Simulation summary

We ran r2SCAN on a crystalline Zr3AlC4 electrode on a-ZrO2, interfacial oxygen 2 nm⁻² (remark: a learned potential made the glass) and found that its vacuum work function of the separated metal slab is 4.482 eV and its work per unit area to separate the interface without relaxation is 4.159 J/m^2.

We ran r2SCAN on a crystalline HfZrC2 electrode on a-HfO2 (remark: a learned potential made the glass) and found that its vacuum work function of the separated metal slab is 3.899 eV and its work per unit area to separate the interface without relaxation is 2.117 J/m^2.

We ran r2SCAN on a crystalline MoZrN2 electrode on a-HfO2, interfacial oxygen 7 nm⁻² (remark: a learned potential made the glass) and found that its vacuum work function of the separated metal slab is 5.394 eV.

When a largely disordered CrSr electrode on a-ZrO2, interfacial oxygen 2 nm⁻² is calculated with r2SCAN (remark: a learned potential made the glass), the vacuum work function of the separated metal slab is 2.893 eV and the work per unit area to separate the interface without relaxation is 3.462 J/m^2.

We ran r2SCAN on an AuIr electrode on a-HfO2 (remark: a learned potential made the glass) and found that its vacuum work function of the separated metal slab is 4.984 eV and its work per unit area to separate the interface without relaxation is 0.622 J/m^2.

We ran r2SCAN on a Co3Bi electrode on a-ZrO2 (remark: a learned potential made the glass) and found that its vacuum work function of the separated metal slab is 4.045 eV and its work per unit area to separate the interface without relaxation is 0.281 J/m^2.

We ran r2SCAN on a Nb3Ti electrode on a-HfO2 (remark: a learned potential made the glass) and found that its vacuum work function of the separated metal slab is 3.839 eV and its work per unit area to separate the interface without relaxation is 3.412 J/m^2.

When a PtRu electrode on a-HfSiO4 is calculated with r2SCAN (remark: a learned potential made the glass), the vacuum work function of the separated metal slab is 4.999 eV and the work per unit area to separate the interface without relaxation is 0.891 J/m^2.

When a crystalline Ru3Mo electrode on a-Al2O3 is calculated with r2SCAN (remark: a learned potential made the glass), the vacuum work function of the separated metal slab is 4.746 eV and the work per unit area to separate the interface without relaxation is 1.793 J/m^2.

We ran r2SCAN on a largely disordered Zn3Nb electrode on a-ZrO2 (remark: a learned potential made the glass) and found that its vacuum work function of the separated metal slab is 4.010 eV and its work per unit area to separate the interface without relaxation is 1.922 J/m^2.

When a crystalline Pt3W electrode on a-HfO2, interfacial oxygen 4.5 nm⁻² is calculated with r2SCAN (remark: a learned potential made the glass), the vacuum work function of the separated metal slab is 6.112 eV and the work per unit area to separate the interface without relaxation is 2.648 J/m^2.

When a crystalline TaV electrode on a-ZrO2 is calculated with r2SCAN (remark: a learned potential made the glass), the vacuum work function of the separated metal slab is 4.622 eV and the work per unit area to separate the interface without relaxation is 4.099 J/m^2.

When a crystalline HfWN2 electrode on a-ZrO2, interfacial oxygen 7 nm⁻² is calculated with r2SCAN (remark: a learned potential made the glass), the vacuum work function of the separated metal slab is 5.428 eV.

When a crystalline HfZrN2 electrode on a-ZrO2, interfacial oxygen 4.5 nm⁻² is calculated with r2SCAN (remark: a learned potential made the glass), the vacuum work function of the separated metal slab is 5.498 eV.

When an AgOs electrode on a-HfSiO4 is calculated with r2SCAN (remark: a learned potential made the glass), the vacuum work function of the separated metal slab is 4.041 eV and the work per unit area to separate the interface without relaxation is 0.399 J/m^2.

When a crystalline Nb3ZrN4 electrode on a-HfO2, interfacial oxygen 4.5 nm⁻² is calculated with r2SCAN (remark: a learned potential made the glass), the vacuum work function of the separated metal slab is 5.894 eV.

We ran r2SCAN on a crystalline HfTa electrode on a-Al2O3, interfacial oxygen 2 nm⁻² (remark: a learned potential made the glass) and found that its vacuum work function of the separated metal slab is 4.098 eV and its work per unit area to separate the interface without relaxation is 2.641 J/m^2.

When a Tl3Pd electrode on a-Al2O3 is calculated with r2SCAN (remark: a learned potential made the glass), the vacuum work function of the separated metal slab is 3.545 eV and the work per unit area to separate the interface without relaxation is 0.322 J/m^2.

We ran r2SCAN on crystalline Nb3W on amorphous Al2O3 with 4.5 O/nm² between them (remark: a learned potential made the glass) and found that its vacuum work function of the separated metal slab is 4.750 eV and its work per unit area to separate the interface without relaxation is 2.213 J/m^2.

When a crystalline Ta3Rh electrode on a-ZrO2, interfacial oxygen 2 nm⁻² is calculated with r2SCAN (remark: a learned potential made the glass), the vacuum work function of the separated metal slab is 4.736 eV and the work per unit area to separate the interface without relaxation is 3.492 J/m^2.

We ran r2SCAN on crystalline MoTaC2 on amorphous HfO2 (remark: a learned potential made the glass) and found that its vacuum work function of the separated metal slab is 3.869 eV and its work per unit area to separate the interface without relaxation is 1.851 J/m^2.